First-principles data

| formula | symmetry | system | functional | result | expt. |
|---|---|---|---|---|---|
| MgCs2H4 | I4/mmm, no. 139 | - | DD-r²SCANH with spin-orbit coupling | calculated bandgap energy 5.32 eV | - |
| TaHgCsTe4 | I-4, no. 82 | - | r²SCAN, of the electrons alone, at long wavelengths | refr. index 2.520; optical anisotropy Δn 0.257 | - |
| In4PtMgY | P4/mmm, no. 123 | - | r2SCAN | heat of formation -0.56 eV per atom | - |
| K2TlAs5S9 | P1 | - | DD-r²SCANH with spin-orbit coupling | minimum direct energy gap less the fundamental gap with the dielectric-dependent hybrid DD-r²SCANH 0.03 eV | - |
| SnCdSiS4 | I-4, no. 82 | - | a fit to the RPA's screening (on r²SCAN's bands) | range-separation parameter 1.24 Å⁻¹ | - |
| PtMg | P4/mmm, no. 123 | - | r2SCAN | ρ(300 K) for 8 nm × 8 nm wire from r2SCAN 11.0 μΩ-cm | - |
| Bi2LaS4Br | C2/m, no. 12 | - | r²SCAN+rVV10 | magnetization M 0.00 μ_B/atom | - |
| aluminum tantalate | C2/m, no. 12 | - | a learned potential, quasi-harmonic to first order, on a structure that the potential relaxed and DFT didn't | mean linear thermal expansivity at room temperature calculated with a machine-learned force field (MLFF) 3.0 ppm/K; MLIP-predicted mean CLTE, 300 K to 1000 K 4.3 ppm/K; Grüneisen γ (300 K, ML potential) 0.73; constant-volume temperature derivative of pressure at room temperature from a machine-learned force field 1.80 MPa/K | - |
| AgBiS2 | R-3m | - | r2SCAN | heat of formation -0.31 eV per atom | AgBiS2 (phase not stated): formation enthalpy = -118.6 kJ/mol (298 K, EMF) |
| calcium hexaboride | Pm-3m, no. 221 | - | HSE06 | calculated bandgap energy 0.41 eV | band gap = 1.0 eV |
| MgIn2Se4 | Imma | - | r²SCAN+rVV10 | lowest zone-centre optical mode frequency 42 cm⁻¹; highest optical phonon frequency for q → 0 including the nonanalytic term 302 cm⁻¹ | - |
| TlBa2PbO6 | Fm-3m | wavelength: 633, thickness: 200 | PBEsol | color coordinate b* -4; chroma 9; flat-surface absorptance averaged over the solar spectrum 67 %; T_vis (daylight, 200 nm thick film) 7 %; width of the energy window where the principal components of Re ε differ in sign 0.00 eV; polarization-dependent reflectance difference (633 nm) 0 points | - |
| Cu3AcCa2O6 | P4/mmm, no. 123 | - | r²SCAN+rVV10 | density 6.56 g/cc; formation energy ΔE_cp relative to the most competing phases 61 meV per atom; energy of cohesion 5.30 eV per atom; DOS at E_F 0.13 per eV per atom | - |
| NaAsTe2 | Cc, no. 9 | - | HSE06 | calculated minimum direct band gap 1.40 eV | - |
| Au2CuCs3As2 | C2/m, no. 12 | - | r2SCAN | heat of formation -0.54 eV per atom | - |
| BeLiSb | P6_3mc, no. 186 | - | r2SCAN | conduction-band density of states effective mass 1.41 m₀; minimum directional electron effective mass 0.26 m₀; maximum directional electron effective mass 1.43 m₀; interband spacing to the next-higher band at the electron band edge 1.01 eV; density of states effective mass of holes m_dh 0.35 m₀; hole effective mass in the lightest direction 0.11 m₀ | - |